First-principles data

With HISS, we obtain for the (010) orthorhombic Mg5Rh6Bi surface (space group Cmmm, #65) (19.8 Å slab) (remark: doubtful: it includes the strain energy of another functional's geometry) an E_surf of 1.81 J/m^2.
With r²SCAN, we obtain for the (001) monoclinic barium tellurate surface (space group P2_1/c, #14) (20.3 Å slab) an E_surf of 0.50 J/m^2.
Calculations on the (110) orthorhombic IrGaGe2 surface (space group Cmcm, #63) (3.6 Å slab) with r²SCAN+SOC yield an E_surf of 0.91 J/m^2.
Calculations on the (10-11) surface of Pt2Sn3 (space group R-3c) (8.3 Å film) with GGA-PBEsol yield an E_surf of 1.03 J/m^2.
With HSE06, we obtain for the (001) monoclinic CuAu2Te4 surface (space group C2/m, #12) (12.1 Å slab) (remark: doubtful: it includes the strain energy of another functional's geometry) an E_surf of 0.06 J/m^2.
Calculations on the (110) tetragonal Ru2RhPt surface (space group P4mm, #99) (3.8 Å slab) with GGA-PBEsol yield an E_surf of 2.91 J/m^2.
With HSE06, we obtain for the (101) tetragonal ordered Ta0.1Nb0.9 surface (space group P4/mmm, #123) (9.6 Å slab) (remark: doubtful: it includes the strain energy of another functional's geometry) an E_surf of 2.46 J/m^2.
With HSE06, we obtain for the (110) monoclinic Na4GaI5 surface (space group C2/m, #12) (8.6 Å slab) an E_surf of 0.19 J/m^2.
With r²SCAN, we obtain for the (100) orthorhombic LiSrBi surface (space group Pnma, #62) (4.0 Å slab) (remark: doubtful: the cells may differ in a second way, such as a distortion that only some of them made, so their differences needn't come from the stated change) an E_surf of 0.55 J/m^2.
With r²SCAN, we obtain for the (11-20) face of millerite (nickel(II) sulfide) (space group R3m, #160) (18.8 Å slab) an E_surf of 0.67 J/m^2.
Calculations on the (0001) hexagonal WNi3 surface (space group P6_3/mmc, #194) (4.2 Å slab) with TM (remark: doubtful: it includes the strain energy of another functional's geometry) yield an E_surf of 2.72 J/m^2.
With GGA-PBEsol, we obtain for the (001) tetragonal Ta5Sb4 surface (space group I4/m, #87) (7.0 Å slab) an E_surf of 1.96 J/m^2.
Calculations on the (100) tetragonal YbRu2Ge2 surface (space group I4/mmm, #139) (4.2 Å slab) with r²SCAN yield an E_surf of 1.85 J/m^2.
Calculations on the (010) surface of Rh3CuZn2 (space group Cmmm) (18.9 Å film) with HSE06 (remark: doubtful: it includes the strain energy of another functional's geometry) yield an E_surf of 1.70 J/m^2.
Calculations on the (101) tetragonal Ca3Ag2Zn surface (space group P4/mmm, #123) (13.8 Å slab) with LDA (remark: doubtful: it includes the strain energy of another functional's geometry) yield an E_surf of 1.14 J/m^2.
Calculations on the (11-20) rhombohedral RbLaSe2 surface (space group R-3m, #166) (17.6 Å slab) with optB88-vdW (remark: doubtful: it includes the strain energy of another functional's geometry) yield an E_surf of 0.70 J/m^2.